DFT results

## TiPtGa (#194)
DFT (r2SCAN) results
formation energy: -0.89 eV/atom

## AlVTe2O8 (P21/c)
r2SCAN+U+rVV10 results
formation energy: -1.97 eV/atom

## MgBe2N2 (#140)
r2SCAN+rVV10 results
formation energy: -0.98 eV/atom

## L10 NiCu
DFT (r2SCAN) results
formation energy: 0.08 eV/atom

## BaPdAs (#187)
DFT (r2SCAN) results
formation energy: -1.07 eV/atom

## HfZrPt6 (P63/mmc)
DFT (r2SCAN) results
formation energy: -1.14 eV/atom

## L21 Fe2TiAl
DFT (r2SCAN) results
formation energy: -0.26 eV/atom

## thiospinel NiRh2S4
DFT (r2SCAN) results
formation energy: -0.59 eV/atom

## NaAcS2 (#166)
DFT (r2SCAN) results
formation energy: -2.10 eV/atom

## Rb2Cu2SnTe4 (Ibam)
DFT (r2SCAN) results
formation energy: -0.57 eV/atom

## cubic boron arsenide
r2SCAN+rVV10 results
formation energy: -0.12 eV/atom

## NiAsO3 (#2)
r2SCAN+U results
formation energy: -1.33 eV/atom